Calculated properties

Calculations on the (11-20) face of rhombohedral ordered MgS0.5Se0.5 (R3m) (thickness t = 10.3 Å) with PBEsol+D3(BJ) yield an ionization potential of 6.07 eV.
With SCAN, we obtain for the (001) face of MgO (thickness t = 10.5 Å) an ionization potential of 5.50 eV. Measurements on MgO (Fm-3m) find an ionisation energy of 6.7 eV (MIES).
With HSE06@PBE, we obtain for the (001) surface of GeSiO4 (P21) (7.0 Å film) an ionization potential of 9.50 eV.
With DFT (PBE), we obtain for the (11-20) face of trigonal GaAl2PAs2 (P3m1) (thickness t = 7.9 Å) an ionization potential of 5.26 eV.
With DFT (PBEsol), we obtain for the (11-20) face of rhombohedral ordered Sn0.5Ge0.5 (R-3m) (hydrogen-terminated film, 6.5 Å thick) an ionization potential of 4.67 eV.
With DFT (PBEsol), we obtain for the (010) face of monoclinic ordered Ga0.6Al0.4As0.2Sb0.8 (Cm) (thickness t = 8.6 Å) an ionization potential of 4.78 eV.
With DFT (PBE), we obtain for a nanosheet of ZrSe2 an ionization potential of 5.51 eV.
Calculations on the (001) face of alpha-cristobalite SiO2 (P43212) (thickness t = 8.6 Å) with DFT-LDA yield an ionization potential of 8.15 eV. Experiment gives SiO2 (amorphous) an ionisation energy of 9.4 eV.
With AM05, we obtain for the (100) face of orthorhombic ordered Ba0.5Ca0.5ZrO3 (Imm2) (thickness t = 8.8 Å) an ionization potential of 5.66 eV.
With r2SCAN meta-GGA, we obtain for the (11-20) face of rhombohedral ordered InP0.8As0.2 (R3m) (thickness t = 8.5 Å) an ionization potential of 5.39 eV.
With DFT (PBE), we obtain for the (11-20) face of trigonal ordered HgS0.5Se0.5 (P3m1) (thickness t = 6.5 Å) an ionization potential of 5.73 eV.
Calculations on the (001) surface of monoclinic HfO2 (P21/c) (10.5 Å film) with DFT (PBEsol) (remark: doubtful: the cells may differ in a second way, such as a distortion that only some of them made, so their differences needn't come from the stated change) yield an ionization potential of 7.22 eV.
Calculations on a nanosheet of monoclinic ordered Sb2Se1.5Te1.5 (C2/m) (1 ML) with r2SCAN+D3(BJ) yield an ionization potential of 5.24 eV.
Calculations on the (0001) face of icosahedral boron arsenide (B6As) (thickness t = 7.9 Å) with HSE06 hybrid DFT yield an ionization potential of 6.03 eV.
Calculations on the (11-20) face of rhombohedral ordered ZnS0.5Te0.5 (R3m) (thickness t = 4.0 Å) with DFT (PBEsol) yield an ionization potential of 5.73 eV.
Calculations on a sheet of InGaSe2 (R3m) (1 layer) with PBE0@PBE (remark: doubtful) yield an ionization potential of 6.68 eV.
Calculations on a nanosheet of orthorhombic ordered W0.5Mo0.5O3 (Pmn21) (layer count 2) with DFT-LDA yield an ionization potential of 8.98 eV.
Calculations on the (11-20) surface of InGaAs2 (P3m1) (8.4 Å film) with DFT (PBE) yield an ionization potential of 5.11 eV.
Calculations on the (10-10) face of 2H-SiC (hydrogen-terminated film, 16.1 Å thick) with r2SCAN meta-GGA yield an ionization potential of 5.10 eV.
Calculations on a nanosheet of hexagonal BN (P-6m2) (layer count 3) with rSCAN yield an ionization potential of 6.08 eV.
Calculations on the (11-20) surface of Sc2InAlN4 (P3m1) (3.5 Å film) with DFT (PBE) yield an ionization potential of 4.46 eV.
With PBE+D3(BJ), we obtain for a sheet of Pt4SeS7 (P3m1) (3 layers) (remark: doubtful) an ionization potential of 5.50 eV.
Calculations on the (10-10) face of hexagonal MgS (P63mc) (thickness t = 7.0 Å) with r2SCAN+rVV10 yield an ionization potential of 6.92 eV.
Calculations on the (110) surface of In2NP (Pmc21) (16.6 Å film) with r2SCAN+D4 yield an ionization potential of 5.38 eV.